Computed values

- lithium platinum phosphide (Li<sub>2</sub>PtP) (R3m): DFT (r2SCAN) ε″ (interband, 3 eV) 6.8, ε″ (interband, 5 eV) 6.1
- Y<sub>6</sub>SnTe<sub>3</sub>Se<sub>2</sub> (C2/m): r²SCAN+rVV10 ε″ (interband, 0.5 eV) 23, ε″ (interband, 0.75 eV) 9.0, ε″ (interband, 1 eV) 16, ε″ (interband, 1.25 eV) 7.9, ε″ (interband, 1.5 eV) 5.2, ε″ (interband, 2 eV) 6.3
- TbAl (Pbcm): DFT (r2SCAN) ε″ (interband, 3 eV) 13, ε″ (interband, 5 eV) 8.0
- lanthanum platinum germanide (LaPt<sub>5</sub>Ge<sub>2</sub>) (Immm): DFT (r2SCAN) ε″ (interband, 0.5 eV) 49, ε″ (interband, 0.75 eV) 47, ε″ (interband, 1 eV) 36, ε″ (interband, 1.25 eV) 27, ε″ (interband, 1.5 eV) 24, ε″ (interband, 2 eV) 21
- Sc-Ru-Cu-Al compound Sc<sub>4</sub>Ru<sub>2</sub>CuAl (R-3m): DFT (r2SCAN) ε″ (interband, 0.5 eV) 53, ε″ (interband, 0.75 eV) 44, ε″ (interband, 1 eV) 30, ε″ (interband, 1.25 eV) 17, ε″ (interband, 1.5 eV) 14, ε″ (interband, 2 eV) 13
- calcium platinum gallium germanide (Ca<sub>2</sub>Pt<sub>2</sub>GaGe<sub>3</sub>) (Cm): DFT (r2SCAN) ε″ (interband, 0.5 eV) 47, ε″ (interband, 0.75 eV) 36, ε″ (interband, 1 eV) 26, ε″ (interband, 1.25 eV) 17, ε″ (interband, 1.5 eV) 15, ε″ (interband, 2 eV) 14
- ScHf2Pd9 (P4/mmm): DFT (r2SCAN) ε″ (interband, 3 eV) 23, ε″ (interband, 5 eV) 7.7
- Y-Fe compound YFe<sub>5</sub> (F-43m): DFT (r2SCAN) ε″ (interband, 3 eV) 14, ε″ (interband, 5 eV) 6.5
- Li-Zn-Ga compound Li<sub>2</sub>ZnGa (F-43m): DFT (r2SCAN) ε″ (interband, 3 eV) 15, ε″ (interband, 5 eV) 5.1
- TbZn (Pm-3m): DFT (r2SCAN) ε″ (interband, 0.5 eV) 22, ε″ (interband, 0.75 eV) 18, ε″ (interband, 1 eV) 17, ε″ (interband, 1.25 eV) 22, ε″ (interband, 1.5 eV) 24, ε″ (interband, 2 eV) 20
- Ti3NbRu4 (Pmmm): DFT (r2SCAN) ε″ (interband, 3 eV) 30, ε″ (interband, 5 eV) 15
- Ti2TaRu (P4/mmm): DFT (r2SCAN) ε″ (interband, 0.5 eV) 64, ε″ (interband, 0.75 eV) 34, ε″ (interband, 1 eV) 26, ε″ (interband, 1.25 eV) 30, ε″ (interband, 1.5 eV) 29, ε″ (interband, 2 eV) 24
- Mn-Fe-Rh compound Mn<sub>2</sub>FeRh (I-4m2): DFT (r2SCAN) ε″ (interband, 3 eV) 23, ε″ (interband, 5 eV) 7.2
- strontium palladium zinc phosphide (Sr<sub>2</sub>PdZn<sub>2</sub>P<sub>3</sub>) (P6<sub>3</sub>/mmc): DFT (r2SCAN) ε″ (interband, 3 eV) 12, ε″ (interband, 5 eV) 9.0
- ordered Ta<sub>0.5</sub>Nb<sub>2.5</sub>W<sub>2</sub> (P4/mmm): DFT (r2SCAN) ε″ (interband, 3 eV) 20, ε″ (interband, 5 eV) 23
- Sr4Mg3Zn (P4/mmm): DFT (r2SCAN) ε″ (interband, 0.5 eV) 66, ε″ (interband, 0.75 eV) 25, ε″ (interband, 1 eV) 12, ε″ (interband, 1.25 eV) 10, ε″ (interband, 1.5 eV) 9.7, ε″ (interband, 2 eV) 11
- Ag-Zn-Ga compound Ag<sub>2</sub>Zn<sub>6</sub>Ga<sub>3</sub> (P-1): DFT (r2SCAN) ε″ (interband, 3 eV) 12, ε″ (interband, 5 eV) 2.5
- Ni-Pt compound Ni<sub>4</sub>Pt<sub>3</sub> (Immm): DFT (r2SCAN) ε″ (interband, 0.5 eV) 94, ε″ (interband, 0.75 eV) 53, ε″ (interband, 1 eV) 43, ε″ (interband, 1.25 eV) 38, ε″ (interband, 1.5 eV) 34, ε″ (interband, 2 eV) 23
- Mg-Pt-Zn compound MgPtZn (Amm2): DFT (r2SCAN) ε″ (interband, 0.5 eV) 78, ε″ (interband, 0.75 eV) 43, ε″ (interband, 1 eV) 28, ε″ (interband, 1.25 eV) 32, ε″ (interband, 1.5 eV) 25, ε″ (interband, 2 eV) 15
- Ac-Ni-In compound Ac<sub>2</sub>Ni<sub>2</sub>In (Cmmm): DFT (r2SCAN) ε″ (interband, 3 eV) 13, ε″ (interband, 5 eV) 5.0
- La-Au-Zn-Al compound LaAu<sub>2</sub>ZnAl<sub>2</sub> (P-3m1): DFT (r2SCAN) ε″ (interband, 0.5 eV) 43, ε″ (interband, 0.75 eV) 33, ε″ (interband, 1 eV) 27, ε″ (interband, 1.25 eV) 24, ε″ (interband, 1.5 eV) 21, ε″ (interband, 2 eV) 19
- PaPuSe4 (P4/mmm): r²SCAN+rVV10 ε″ (interband, 0.5 eV) 3.2, ε″ (interband, 0.75 eV) 4.6, ε″ (interband, 1 eV) 6.7, ε″ (interband, 1.25 eV) 3.9, ε″ (interband, 1.5 eV) 3.4, ε″ (interband, 2 eV) 13
- TbPdTl (P-62m): DFT (r2SCAN) ε″ (interband, 3 eV) 18, ε″ (interband, 5 eV) 6.5
- Mg-Ag-Ga compound MgAg<sub>2</sub>Ga<sub>3</sub> (Pmc2<sub>1</sub>): DFT (r2SCAN) ε″ (interband, 0.5 eV) 146, ε″ (interband, 0.75 eV) 87, ε″ (interband, 1 eV) 61, ε″ (interband, 1.25 eV) 61, ε″ (interband, 1.5 eV) 45, ε″ (interband, 2 eV) 25
- Sr2Mo2N5 (Pmm2): DFT (r2SCAN) ε″ (interband, 0.5 eV) 3.3, ε″ (interband, 0.75 eV) 1.8, ε″ (interband, 1 eV) 2.5, ε″ (interband, 1.25 eV) 4.7, ε″ (interband, 1.5 eV) 2.3, ε″ (interband, 2 eV) 3.0
- Zr-Ni compound Zr<sub>3</sub>Ni (Cmcm): DFT (r2SCAN) ε″ (interband, 3 eV) 16, ε″ (interband, 5 eV) 9.2
- Zr3NiAl2N (Fd-3m): DFT (r2SCAN) ε″ (interband, 0.5 eV) 45, ε″ (interband, 0.75 eV) 54, ε″ (interband, 1 eV) 45, ε″ (interband, 1.25 eV) 33, ε″ (interband, 1.5 eV) 25, ε″ (interband, 2 eV) 20
- Mo-Rh-Pt compound MoRhPt<sub>3</sub> (Cm): DFT (r2SCAN) ε″ (interband, 3 eV) 25, ε″ (interband, 5 eV) 6.6
- Mg-Zr-Pd compound Mg<sub>2</sub>ZrPd (F-43m): DFT (r2SCAN) ε″ (interband, 0.5 eV) 35, ε″ (interband, 0.75 eV) 30, ε″ (interband, 1 eV) 29, ε″ (interband, 1.25 eV) 40, ε″ (interband, 1.5 eV) 34, ε″ (interband, 2 eV) 30
- CaYAuIn (P4mm): DFT (r2SCAN) ε″ (interband, 3 eV) 10, ε″ (interband, 5 eV) 4.5
- Sr-In-Ga compound Sr<sub>3</sub>In<sub>2</sub>Ga<sub>9</sub> (Immm): DFT (r2SCAN) ε″ (interband, 0.5 eV) 97, ε″ (interband, 0.75 eV) 52, ε″ (interband, 1 eV) 33, ε″ (interband, 1.25 eV) 24, ε″ (interband, 1.5 eV) 24, ε″ (interband, 2 eV) 27
- magnesium antimonide (MgSb<sub>2</sub>) (Immm): r²SCAN+rVV10 ε″ (interband, 0.5 eV) 39, ε″ (interband, 0.75 eV) 44, ε″ (interband, 1 eV) 42, ε″ (interband, 1.25 eV) 35, ε″ (interband, 1.5 eV) 35, ε″ (interband, 2 eV) 29